Computed values

Formula & Symmetry & Case & Functional & Remark & Result \\
\hline
tetragonal BaSrZr$_2$O$_6$ & #121 & - & mBJ & doubtful & m$_h$* (harmonic average over directions) 2.721 mₑ \\
SnBiSbTe4 & R-3m & - & rVV10 & doubtful: the gap is so narrow that the bands may be inverted & m$_h$* (harmonic average over directions) 0.081 mₑ \\
NbSeSBr₂ & C2/m, no. 12 & - & r2SCAN+D3(BJ) & - & m$_h$* (harmonic average over directions) 1.810 mₑ \\
ZrTiO4 & Pmn21 & - & optB88-vdW & - & m$_h$* (harmonic average over directions) 2.043 mₑ \\
4H-lead iodide & - & nanosheet, 2-layer & PBEsol+D3(BJ) & - & m$_h$* (harmonic average over directions) 2.147 mₑ \\
monoclinic Ga$_4$Se$_3$S & #8 & - & PBEsol+D3 & - & m$_h$* (harmonic average over directions) 0.305 mₑ \\
monoclinic Mn$_3$ZnF$_8$ & #10 & - & DFT (PBE) & - & m$_h$* (harmonic average over directions) 3.737 mₑ; maximum site-projected spin moment 4.491 μ_B \\
rhombohedral InAl$_4$P$_2$As$_3$ & #160 & - & DFT (PBE) & - & m$_h$* (harmonic average over directions) 0.278 mₑ \\
monoclinic Sn$_2$BiSb$_3$Te$_8$ & #8 & nanosheet, 1 layer thick & GLLB-SC & - & m$_h$* (harmonic average over directions) 0.185 mₑ \\
Ca8BiSb3O2 & Amm2 & - & DFT (PBE) & - & m$_h$* (harmonic average over directions) 0.238 mₑ; enthalpy of mixing ΔH$_{mix}$ from the I4/mmm end members Ca$_4$Sb$_2$O and Ca$_4$Bi$_2$O 0.352 meV/atom \\
Cs4HfZrIBr11 & Cm & - & DFT (PBE) & - & m$_h$* (harmonic average over directions) 1.208 mₑ \\
monoclinic In$_3$Al$_3$AsP$_5$ & #8 & - & DFT (PBEsol) & - & m$_h$* (harmonic average over directions) 0.287 mₑ; enthalpy of mixing ΔH$_{mix}$ from the Cm end members InAlAs$_2$ and InAlP$_2$ 3.481 meV/atom \\